Computed values

magnesium niobium oxide (Mg3Nb2O8) [C2/m], under uniaxial strain of -1% in the [100] direction / PBEsol / median energy of the optical transitions: 8.095 eV / energy relative to the unstrained cell: 0.573 meV/atom / uniaxial stress, positive in tension: -1.429 GPa
platinum thallium fluoride (PtTl2F6) [P-3m1], under uniaxial strain of -1.5% in the [1-100] direction / r2SCAN / median energy of the optical transitions: 7.174 eV / energy relative to the unstrained cell: 0.502 meV/atom / uniaxial stress, positive in tension: -0.482 GPa
magnesium mercury zinc sulfide (Mg2HgZnS4) [Cm], (010)-plane biaxial strain: +3% / r2SCAN / median energy of the optical transitions: 6.405 eV / energy relative to the unstrained cell: 13.32 meV/atom / mean in-plane stress, positive in tension: 3.195 GPa
stannite Cu2ZnGeS4, +4.5% [001]/[100] shear strain / r2SCAN / median energy of the optical transitions: 5.086 eV / energy relative to the unstrained cell: 5.988 meV/atom / shear stress: 2.318 GPa
TiGeO4 [I-4m2] / HSE06 / median energy of the optical transitions: 8.743 eV
AuBSe2 [I-42d] / AM05 / median energy of the optical transitions: 3.576 eV
lanthanum indium bismuth selenide (LaIn2BiSe4) [P2/m] / r2SCAN / median energy of the optical transitions: 3.009 eV
TeSe3O8 [Pm] / HSE06+BSE / median energy of the optical transitions: 6.374 eV
Y2ZnSnO6 [C2/m], at 7.5 GPa / TASK / median energy of the optical transitions: 10.64 eV
barium indium oxide (Ba3In2O6) [I4/mmm], -2.4% biaxial (001) strain at constant perpendicular cell length / PBEsol / median energy of the optical transitions: 7.680 eV / energy relative to the unstrained cell: 17.53 meV/atom / mean in-plane stress, positive in tension: -6.926 GPa
Sb2STe2 [P2/m], under uniaxial strain of -1% in the [010] direction / rev-vdW-DF2 / median energy of the optical transitions: 1.522 eV / energy relative to the unstrained cell: 0.537 meV/atom / uniaxial stress, positive in tension: -0.569 GPa
Au2CdGeS4 [Pmn2_1], using the Ag2CdGeS4 cell parameters / PBEsol / median energy of the optical transitions: 4.298 eV
lead aluminum tantalum oxide (Pb2AlTaO6) [P4/mmm], using the Pb2FeTaO6 cell parameters / rMS-RPBEl / median energy of the optical transitions: 5.848 eV
cadmium scandium tin oxide (CdSc2SnO6) [R3] / r2SCAN / median energy of the optical transitions: 8.306 eV
LiSbS2 [Pnma], under 3 GPa pressure / PBEsol / median energy of the optical transitions: 3.906 eV
silver aluminum gallium sulfide (Ag3AlGa2S6) [P31m], P31m-type order, 33% pairs of dissimilar atoms / PBEsol / median energy of the optical transitions: 4.455 eV / energy relative to the P31m order with 67% unlike pairs: -0.298 meV/atom